Computed values

Task: estimate the r2SCAN result for MgGa2GeN4 in Pm.
Answer: directionally averaged hole effective mass (harmonic mean) 1.247 m_e

Q: What does HSE06 give for MgCdGe2P4 in I-4 (on the lattice of MgCdSi2P4)?
A: The calculated minimum direct energy gap is 1.980 eV.